GaN(0001), with three Cl for every four top Ga atoms, reaction Ga* + Cl* + Hacnac(g) → Ga(acnac)* + HCl(g) (acnac = 4-iminopent-2-en-2-olate) at a top Ga atom (originally bonded to 3 N and 2 Cl), 1.05 nm² cell | r²SCAN+rVV10 (remark: not checked against measurements; the polar slab has an unscreened field) | reaction energy ΔE for taking up the ligand: -0.12 eV
amorphous ZrF4, reaction ZrI2* + F* + HI(g) → ZrI3* + HF(g) at a top Zr atom (originally bonded to 6 F), 1.39 nm² cell | r²SCAN+rVV10 (remark: not checked against measurements; one site of one small amorphous model) | reaction energy ΔE for taking up the ligand: 0.77 eV
ScF3(100) (6-fold coordinated site), reaction Sc* + F* + SiI4(g) → ScI* + SiFI3(g) at a top Sc atom (originally bonded to 6 F), 1.62 nm² cell | r²SCAN+rVV10 (remark: not checked against measurements) | reaction energy ΔE for taking up the ligand: -0.58 eV
CaF2(111) surface, reaction Ca* + F* + H2(g) → CaH* + HF(g) at a top Ca atom (originally bonded to 7 F), 1.52 nm² cell | ωB97M-V//r²SCAN+rVV10 (remark: not checked against measurements) | reaction energy ΔE for taking up the ligand: 2.42 eV
unpassivated NiO(100) surface, reaction NiCl2(PMe3)* + PMe3(g) → NiCl2(PMe3)2* at a top Ni atom (originally bonded to 5 O), 1.38 nm² cell | HSE06-D3(BJ)//r²SCAN+rVV10 (remark: not checked against measurements) | reaction energy ΔE for taking up the ligand: -0.71 eV